DFT results

The (100) surface of Ga2AsSb (P21) (3.8 Å film) was studied in BEEF-vdW, where its electron affinity (EA) equals 4.00 eV. Within DFT-r2SCAN, Y2Pt6Si (C2/m) is found to have a lattice constant a of 9.633 Å, a lattice constant b of 5.586 Å, a unit cell dimension c of 6.095 Å, a D_calc of 14.38 g/cm^3, a mean distance to the closest neighbouring atom of 2.532 Å and a conventional-cell β of 104.2 deg. In6Ga4AsP5Sb4 (No. 5) was studied in DFT-r2SCAN, where its volume equals 27.2 A^3/atom. Within PET-OMat-S (machine-learned potential), the Al_Sc defect in B1 scandium monoselenide (1 out of 16) is found to have a substitution energy of 2.36 eV. The neutral V_O defect (next to 2 Al and 1 Te) in CoAl2TeO8 (No. 65) (supercell of 24 atoms) was studied in DFT-HSE06, where its calculated maximum gap around the Fermi energy equals 2.112 eV, its calculated occupied-unoccupied gap equals 2.112 eV, its net magnetic moment of the simulation cell (spin only) equals 4 μ_B and its highest spin magnetic moment among all atomic sites equals 1.767 μ_B. In substituting for Si in B20 NiSi (P213) (1 in 16) was studied in DFT-HSE06, where its substitution energy equals 0.74 eV. the TaWN(10-10) surface (No. 157) (film 13.5 angstroms in thickness) was studied in DFT-PBEsol, where its surface energy per unit area equals 2.81 J m⁻². RuIrNi2Al4 (R-3m) was studied in MACE-MPA-0 (machine-learned potential), where its elastic stiffness constant C44 equals 62.87 GPa, its Poisson's ratio (Voigt–Reuss–Hill average) equals 0.337, its longitudinal sound speed in the polycrystalline material equals 5.950 km/s, its polycrystalline transverse sound velocity equals 2.949 km/s and its elastic Debye temperature θD equals 419.7 K. Within vdW-DF3-opt1, an ultrathin sheet of In2Ga4Te3S3 (No. 8) (layer count 2) (remark: doubtful) is found to have an electron affinity (EA) of 4.87 eV. Within DFT-HSE06, the Ba5SSe4(100) surface (No. 71) (film 6.9 angstroms in thickness) is found to have a surface energy per unit area of 0.71 J m⁻². A (10-10) film of Li3LaAs2 (about 11 Å thick, with Cu for the outermost Li) was studied in DFT-PBEsol, where its calculated Eg^dir equals 0.353 eV. An ultrathin sheet of NbSn3S8 was studied in DFT-HSE06 (remark: doubtful: the k-points may have missed a band edge, or a crossing of bands), where its ionization potential (IP) equals 5.83 eV. Within DFT-r2SCAN, Sn5BiSe6 (No. 12) is found to have a lattice constant a of 7.207 Å, a lattice constant b of 12.70 Å, a unit cell dimension c of 7.644 Å, a D_calc of 6.421 g/cm^3, a mean distance to the closest neighbouring atom of 2.985 Å and a conventional-cell β of 109.3 deg. The (100) surface of B3N2As (I-4m2) (4.2 Å film) was studied in PBEsol+D3(BJ) (remark: doubtful), where its vacuum work function equals 4.87 eV. the Ir3Ni(11-20) surface (No. 187) (film 8.1 angstroms in thickness) was studied in DFT-r2SCAN, where its vacuum work function equals 4.87 eV. The Cd_Al defect in ZrCu4Al (No. 216) (12.5% Cd doping) was studied in DFT-PBEsol, where its electronic density of states near the Fermi level (within about 0.4 eV) equals 0.524 states/eV per atom. Within OFR2, Be8HfZr3 (No. 69) (remark: doubtful: it includes the strain energy of another functional's geometry) is found to have a formation energy of -0.20 eV atom⁻¹. Within TASK, the Mg2Pb2SnS5(11-20) surface (No. 166) (film 3.9 angstroms in thickness) is found to have an ionization potential (IP) of 5.37 eV. Within AM05, a (11-20) slab of cesium hexafluoroiodate(V) (No. 148) (film 12.2 angstroms in thickness) is found to have an ionization potential (IP) of 7.52 eV. Within PET-OMat-S (machine-learned potential), the (100) surface of ZrMoN (P4/nmm) (8.0 Å film) is found to have a surface energy per unit area of 2.58 J m⁻². Within DFT-r2SCAN, a (001)-cut slab of TaRh2 (ca. 12 Å thick, outermost rhodium exchanged for iridium) is found to have a vacuum work function of 4.15 eV. The neutral V_Ga defect (site 2 of 5) in Ba2InGa7 (No. 115) (30-atom supercell, referenced to the pure elements) was studied in DFT-HSE06 (remark: doubtful: it includes the strain energy of another functional's geometry), where its E_form equals 0.81 eV. A (11-20)-cut slab of YAu2In (thickness: approx. 9 Å, indexing: ordered cell, substitution: Cu for outermost Au) was studied in DFT-HSE06 (remark: doubtful: this k-mesh is coarse for a metal), where its vacuum work function equals 3.73 eV. Within DFT-r2SCAN, the Ti_Sr defect in rock-salt strontium oxide (No. 225) (1 out of 16) is found to have a substitution energy of 2.61 eV. CdZn4S5 (No. 44) was studied in r2SCAN+D3(BJ), where its volume equals 20.3 A^3/atom. Within rVV10, an ultrathin sheet of In3Ga5Se4S4 (No. 6) (1-layer-thick film) is found to have a hole effective mass mh* harmonically averaged over directions of 2.681 m₀. Within DFT (LDA), the P_N defect in calcium nickel nitride (No. 131) (1 out of 8) (remark: doubtful: it includes the strain energy of another functional's geometry) is found to have a substitution energy of 2.38 eV. Ti2VMoC4 (No. 160) was studied in DFT-PBEsol, where its formation energy equals -0.61 eV atom⁻¹. Within DFT (LDA), the Sn_In defect in InGaAl2O6 (No. 148) (1 out of 4) (remark: doubtful: it includes the strain energy of another functional's geometry) is found to have a substitution energy of 1.74 eV. Within DFT (LDA), the yttrium monoxide(10-10) surface (No. 166) (film 10.3 angstroms in thickness) (remark: doubtful: it includes the strain energy of another functional's geometry) is found to have a surface energy per unit area of 1.24 J m⁻². Within DFT (LDA), the Pt5PdCu6(001) surface (No. 10) (film 13.0 angstroms in thickness) (remark: doubtful: it includes the strain energy of another functional's geometry) is found to have a surface energy per unit area of 2.13 J m⁻². A (100)-cut slab of Co2PtSi2 (thickness: approx. 13 Å, indexing: ordered cell, substitution: Ni for outermost Co) was studied in DFT-HSE06, where its electronic density of states near the Fermi level (within about 0.2 eV) equals 0.421 states/eV per atom.